When the band of the Si-O stretch of OH bonded to Si (mixed with the motion of the slab's own bonds; the higher in wavenumber of 2 such; 2 modes per cell) at the reacting site before the step O-HfCl3* + MeNH2 → O-HfCl2(NHMe)* + HCl (earlier: HfCl4 binds at O-H and loses Cl as HCl) on alpha-cristobalite SiO2 (101) surface carrying 4.9 × 10¹⁴ single silanols/cm² (computational cell 1.6 nm² in area) is calculated with rev-vdW-DF2 (remark: such values missed their lab check in r2SCAN+rVV10), the harmonic freq. (intensity-weighted avg.) is 958 cm-1.